compound & space group & case & theory & remark & result \\
\hline
bare ruthenium(0001) & - & reaction SiH3(nBu) → C4H11Si* + H* (by C-H scission; SiH3(nBu) = butylsilane), 1.01 nm² surface unit cell & rev-vdW-DF2//r²SCAN+rVV10 & r2SCAN+rVV10 missed its lab check on barriers; other bonds change too & E_TS − E(separated reactants) -2.20 eV; largest barrier from a minimum on the path itself 0.40 eV \\
sapphire (Al2O3) & - & interstitial Na (Na_i) & HSE06 hybrid DFT & a lower state may be missing; a further charge may be stable; this method missed its lab check & upper limit of the stable charge-state range 1 e; lowest thermodynamically stable charge state 0.00 e \\
Mo(110) with one atom added on the surface & - & reaction Mo(acac)* → Mo(acac)(g) at the added Mo atom (originally bonded to 4 Mo), surface unit cell of 1.75 nm² & rev-vdW-DF2//r²SCAN+rVV10 & not checked against measurements; a state may be metastable; another spin state is close in energy & energy cost of releasing the etch product from the surface into the gas phase 6.70 eV \\
bare TiN(100) & - & reaction Ru(tmm)(CO)3 → Ru(tmm)(CO)2* + CO* (Ru(tmm)(CO)3 = tricarbonyl(trimethylenemethane)ruthenium) at a full inhibitor layer of butanal (bound by butanal → C4H7O* + ½ H2; 5.6 per nm²), less one molecule per cell,, 1.78 nm² cell, gas at 10 Pa & transition-state theory on rev-vdW-DF2//r²SCAN+rVV10 & not checked against measurements; the product can fall back, so it assumes a further step that takes 1 s; with estimated vibrations & lg(r_net / s⁻¹) per site, competing pathways excluded, T = 150 °C -29.8; lg(r_net / s⁻¹) per site, competing pathways excluded, T = 250 °C -24.5; lg(r_net / s⁻¹) per site, competing pathways excluded, T = 350 °C -21.0 \\
the reaction NH* + O* → OH* + N* on ScSi(010) & - & - & non-spin-polarized r²SCAN+rVV10//rev-vdW-DF2 in VASP & the same calculation in rev-vdW-DF2 missed its lab check; these minima needn't be the lowest & E_a (forward, from the last local minimum before the TS) 0.590 eV; transition-state energy relative to the local minimum just after it on the reaction path 0.236 eV \\
gas-phase reaction e + Ag(CO) → CO⁺ + Ag + 2e & - & - & PBE0-D3(BJ)//ωB97X-D3(BJ) & not checked against measurements & thermochemical onset at 0 K 14.08 eV \\
Si(110) with one H on each top Si atom & - & etch step (*Si)(*SiH)SiF2 + H2O(g) → (*Si)SiF2(OH) + *SiH2 (H2O breaking the Si-Si chain bond; once the site has reacted with 1 HF), surface unit cell of 1.25 nm² & HSE06-D3(BJ)//r²SCAN+rVV10 & r2SCAN+rVV10 missed its lab check on barriers & intrinsic activation energy (relative to the adsorbed reactant) 1.38 eV; transition-state energy vs. reactants at infinite separation 1.19 eV; reverse activation energy 1.24 eV \\
the reaction CH3N(C)CH3* → CH3N(C)CH2* + H* on Al/Co-terminated CoAl(110) & - & - & harmonic transition-state theory on optB88-vdW//rev-vdW-DF2 & the same calculation in rev-vdW-DF2 missed its lab check on barriers & log₁₀ of the forward rate constant k_f (s⁻¹) at 200 °C -1.3; log₁₀ of the forward rate constant k_f (s⁻¹) at 300 °C 1.2; log₁₀ of the forward rate constant k_f (s⁻¹) at 400 °C 3.0; 300 °C reverse rate constant per site at unit coverages, log10(k/s⁻¹) 3.7 \\
Ti2AlN & P63/mmc, No. 194 & interstitial Si (Si_i) & r2SCAN meta-GGA & - & net Bader charge of silicon -2.95 e; local magnetic moment on Si 0.0 Bohr magnetons; trace of the relaxation volume tensor 8.4 Å^3; shortest Si-Al interatomic distance 2.28 Å; shortest Si-Ti interatomic distance 2.72 Å \\
gas-phase dissociative electron attachment e⁻ + LaCl2(OMe) → LaCl2 + OCH3⁻ & - & - & CCSD(T)//ωB97X-D3(BJ) & not checked against measurements & thermochemical onset at 0 K 3.54 eV \\
amorphous InZnO_x (In/Zn = 1/3) & - & O atom (bonded to 1 In and 3 Zn; 3.78 Å from the defect) at interstitial H (charge -1; as a hydroxyl; nearest metals Zn at 2.0 Å, Zn at 2.2 Å, Zn at 2.6 Å, In at 2.6 Å and Zn at 2.7 Å) & HSE06 on r²SCAN geometries & such values missed their lab check; a learned potential made the glass; it may ionize in a larger cell; metals trap two of the electrons, and in HSE06 such forms are almost never as stable as charge +1 & C_Q(¹⁷O) 2.63 MHz \\
BN & F-43m & Sb on B's site & G0W0@r²SCAN + r²SCAN relaxation energies & the host's gap may be too narrow; not converged with the cell's size; not checked against measurements & (+1/0) donor level above the valence band 5.11 eV \\
aq. reaction producing H2O + GeH2(OH)(OGeH3) from H2O2 + GeH2(OH)(GeH3) & - & undissociated species, c = 1 mol/L, pure H2O as implicit solvent only & PBE0-D3(BJ)/SMD//B3LYP-D4 & checked against only a few measurements & reaction free energy at 25 °C -354.2 kJ mol⁻¹ \\
clean (0001) surface of cobalt & - & F atom (in F5Mo; bonded to Mo, and to Co of the surface; F-Mo 2.04 Å, F-surface Co 2.02 Å; one of 2 alike) of reacted MoF6 (split into F5Mo (on Co) and F (on Co)), surface concentration Γ = 1.19 nm⁻² & PBEsol ΔSCF on r²SCAN+rVV10 geometries & its lab check passed, but had no case like this; other products may be lower & BE(F 1s) relative to the Fermi edge with single-line experimental calibration 683.71 eV \\
MFM capacitor at V = 0 (film: Pca21 Hf0.5Zr0.5O2 (001), both electrodes: TiN (111) with Ti termination) & - & 8 cation planes thick, ordered alloy, rock-salt TiN strained to fit the film, abrupt single-domain model, polarization counted from cubic fluorite, polarized from bottom to top, with one O vacancy between cation planes 1 and 2 from the bottom, on a site that is threefold in the bulk, one per 79 Å², neutral cell & r²SCAN+rVV10 & not checked against measurements; the film became distorted at an interface & uncorrected vacancy formation energy referenced to O2 at 0 K 6.32 eV; ΔN_e (Bader, defect to bottom electrode's own atoms) -0.04; excess Bader electron count due to the defect, summed over the top electrode's own atoms -0.01 \\
amorphous SiO2 with 4.1 OH per nm², carrying the product of O-H* + MoOCl4 → O-MoOCl3* + HCl & - & reaction MoOCl3* + H2 → MoHOCl2* + HCl, 1.45 nm² cell, gas at 10 Pa & transition-state theory on optB88-vdW//r²SCAN+rVV10 & not checked against measurements; one patch of a glass that a learned potential made; the slab has a lower form & lg(r_net / s⁻¹) per site, competing pathways excluded, T = 150 °C -13.1; lg(r_net / s⁻¹) per site, competing pathways excluded, T = 250 °C -10.1; lg(r_net / s⁻¹) per site, competing pathways excluded, T = 350 °C -8.0; lg(r_net / s⁻¹) per site, competing pathways excluded, T = 450 °C -6.5 \\
beta-Ga2O3 & C2/m, No. 12 & Mg-for-Ga substitution (Mg_Ga), charge +1, spin 1, on the Ga site with 6 O at a mean 2.00 Å, about C1 symmetry, nucleus: Ga with 4 O at 1.81 to 1.90 Å, 3.34 Å from the atom with the most spin & HSE06 hybrid DFT & - & net unpaired spin inside the atomic Voronoi polyhedron -0.006 electrons; s-orbital spin population in the atom's PAW sphere -0.003 electrons; atomic p spin population ρ_p (PAW sphere) -0.007 electrons; d-orbital spin population in the atom's PAW sphere 0.003 electrons \\
intermediate in the gas-phase addition of BH3 to RuOF4 to form RuH(BH2O)F4 & - & S = 0, new bonds formed and old bonds not yet broken & r²SCAN-D4//ωB97X-D3(BJ) & not checked against measurements; spin-contaminated & ΔH_298 with respect to the isolated reactants -62.5 kJ mol⁻¹ \\
decomposition of chemisorbed or physisorbed SiFI2 to surface-bound SiI2 and F on Ni/Si-terminated NiSi(111) & - & - & harmonic transition-state theory on optB88-vdW//rev-vdW-DF2 & the same calculation in rev-vdW-DF2 missed its lab check on barriers; no saddle was found on the path & log₁₀ of the forward rate constant k_f (s⁻¹) at 200 °C 7.8; log₁₀ of the forward rate constant k_f (s⁻¹) at 300 °C 8.8; log₁₀ of the forward rate constant k_f (s⁻¹) at 400 °C 9.5 \\
gas-phase reaction GaHI2 → GaI2 + H & - & - & ωB97M-V//PBE0-D3(BJ) & not checked against measurements & BDE at 298 K 299.9 kJ mol⁻¹; ΔG (298 K, 1 bar) 265 kJ mol⁻¹; ΔG (500 K, 1 bar) 241 kJ mol⁻¹; ΔG (700 K, 1 bar) 217 kJ mol⁻¹ \\
amorphous InGaZnO4 (cooled at 3 K/ps) & - & O atom (bonded to 2 In and 2 Ga; 3.97 Å from the defect) at an O vacancy (charge +2; the missing O was bonded to 2 In and 1 Ga; nearest metals In at 2.5 Å, In at 2.6 Å, Ga at 2.6 Å, Ga at 3.2 Å and Zn at 3.2 Å) & HSE06 on r²SCAN geometries & such values missed their lab check; a learned potential made the glass & C_Q(¹⁷O) -1.97 MHz \\
thermal ALD of Ni2Si on Ni-terminated δ-Ni2Si(100) (axes b < a < c) from Ni(Me-amd)2, then Si2Cl6, then H2 & - & doses: 10 Pa for 2 s then 100 Pa for 10 s then 100 Pa for 10 s, with 5 s purges, Me-amd: N,N'-dimethylacetamidinate & a mean-field microkinetic model on optB88-vdW//rev-vdW-DF2 (worse than guessing on published processes) & this model missed its lab check; growth from the precursor alone may be false; the precursor already loosens a ligand as it lands; the model has no sink for the precursor's carbon, so any that stays limits growth; unlimited, CVD-like growth from an endless supply of gas, off the film's composition, with solid C favoured & net Ni GPC at 400 °C 130000 atoms/nm²; net Si GPC at 400 °C 2.4 atoms/nm² \\
hydroxylated monoclinic HfO2 (-111) facet with 2.3 terminal OH and 2.3 μ-OH groups per nm² & - & surface Hf atom (bonded to 6 O, and to O of the adsorbate; 1.8 Å below the adsorbate-free surface's top heavy atom; one of 2 alike) beside reacted BuPO3H2 (split into C4H10O3P (on Hf) and H (on O)), surface concentration Γ = 0.76 nm⁻² & HSE06 ΔSCF on r²SCAN+rVV10 geometries & its lab check passed, but had no case like this; other products may be lower; less sure for a transition metal in a compound & ΔBE(Hf 4f7/2) vs. the substrate peak 0.13 eV \\
amorphous 2:1:1 indium-gallium-zinc oxide & - & Ga atom (bonded to 4 O; 3.81 Å from the defect) at interstitial H (charge -1; as a hydroxyl; nearest metals Ga at 2.4 Å, In at 2.7 Å, In at 2.7 Å, In at 2.8 Å and In at 2.8 Å) & r2SCAN meta-GGA & not checked against measurements; a learned potential made the glass; metals trap two of the electrons, and in HSE06 such forms are almost never as stable as charge +1; without the cell's charged background, about 0.2 eV higher per unit of positive charge; with the core hole its sign may differ & initial-state Ga 1s binding energy relative to the average for gallium in the defect-free film 0.13 eV; Ga 1s BE shift (initial state only, same atom, defective minus pristine) -0.06 eV \\